Calculated properties

Cu3(BO3)2 (I-4, tetragonal) was studied in r2SCAN+U+rVV10, where its maximum local magnetic moment equals 0.72 μ_B, its saturation magnetization equals 0.00 T and its E(lowest non-FM order) − E(FM) equals -22 meV per magnetic atom.
TlCo3S5 (C2/m, monoclinic) was studied in r2SCAN+rVV10, where its shear modulus G equals 41 GPa and its elastic modulus equals 105 GPa.
Within G0W0 with spin-orbit coupling, BiIn2O3F3 (P-1, triclinic) is found to have a calculated band gap Eg of 3.86 eV.
HfTa2Ir2CuInSn2 (Imm2) was studied in r2SCAN, where its formation enthalpy equals -0.45 eV atom⁻¹.
Within r2SCAN, W3Al (P4/mmm, tetragonal) is found to have a calculated density of 15.41 g cm⁻³, a ΔE vs. competing phases of 214 meV/atom, a cohesive energy (E_coh) of 6.74 eV atom⁻¹ and a Fermi-level density of states of 0.74 per eV per atom.
A (100)-oriented surface of TiRuO4 (Cmmm, orthorhombic) was studied in r2SCAN, where its E_surf equals 0.88 J/m2.
Within r2SCAN, Ta13O33 (C2) is found to have a calculated density of 7.53 g cm⁻³, a ΔE vs. competing phases of 27 meV/atom and a cohesive energy (E_coh) of 7.32 eV atom⁻¹.
Within r2SCAN+U, a (001)-oriented surface of Sr2LaCuNi2Mo2O12 (P2_1, monoclinic) (on: cation) is found to have a CO adsorption energy (ΔE_ads) at a cationic metal or metalloid center of -1.44 eV.
Within r2SCAN, a (110)-oriented surface of Sc2Fe2RuAl (C2/m, monoclinic) is found to have an E_surf of 2.01 J/m2.
Within HSE06, Ca2Sn (Pnma, orthorhombic) is found to have a calculated smallest direct band-gap energy Eg,dir of 0.39 eV and a calculated fundamental gap including spin–orbit effects of 0.37 eV. Measurements on Ca2Sn (Pnma) find a band gap of 0.9 eV (298 K, from conductivity slope or optical absorption edge, not stated which) and a band gap of 0.9 eV (PbCl2 type).
Within r2SCAN, HeAl16 (Im-3m) is found to have a cell volume per atom of 15.8 Å³/atom.
CaHgCdF6 (P-6, hexagonal) was studied in r2SCAN, where its ε∞ (r2SCAN) equals 3.00.
Within r2SCAN, LaBiO3 (C2/m, monoclinic) is found to have a formation enthalpy of -2.50 eV atom⁻¹.
A (20-1)-oriented surface of VP2O7 (C2/c, monoclinic) was studied in r2SCAN, where its VBM depth below vacuum equals 7.46 eV.
KSrCaYTe4 (Imma, orthorhombic) was studied in HSE06, where its calculated smallest direct band-gap energy Eg,dir equals 2.15 eV and its calculated fundamental gap including spin–orbit effects equals 1.87 eV.
Ir2Sn3 (P6_3/mmc, hexagonal) was studied in r2SCAN, where its formation enthalpy equals -0.26 eV atom⁻¹.
A (105)-oriented surface of AcBiO2Te (I4mm, tetragonal) was studied in r2SCAN+rVV10, where its E_surf equals 0.80 J/m2.
Within r2SCAN, the (101) surface of Zr3RuOs2B3 (Pmma) is found to have an E_surf of 3.06 J/m2.
Within r2SCAN, Ru5Si (P-62m, hexagonal) is found to have a net magnetic moment μ of 0.00 Bohr magnetons per atom.
Within r2SCAN+rVV10, Ca2Pb2MgSnTe6 (C2/m) is found to have a calculated density of 6.05 g cm⁻³, a ΔE vs. competing phases of 47 meV/atom and a cohesive energy (E_coh) of 3.54 eV atom⁻¹.
Within r2SCAN, the (201) surface of Mg3Si2 (P4/mbm) is found to have a vacuum work function of 3.82 eV.
A neutral missing O atom in Pb3HgRu4O14 (R-3m, rhombohedral) (μ_O at the O-rich limit) was studied in PBEsol, where its formation energy E_f equals 0.64 eV.
Within r2SCAN+rVV10, Ca8Cd2As2S7 (R-3m) is found to have a calculated density of 3.46 g cm⁻³, a ΔE vs. competing phases of 32 meV/atom and a cohesive energy (E_coh) of 4.52 eV atom⁻¹.
A (0001)-oriented surface of TiW7Se8S8 (P3m1, trigonal) was studied in r2SCAN+D4, where its E_surf equals 0.18 J/m2.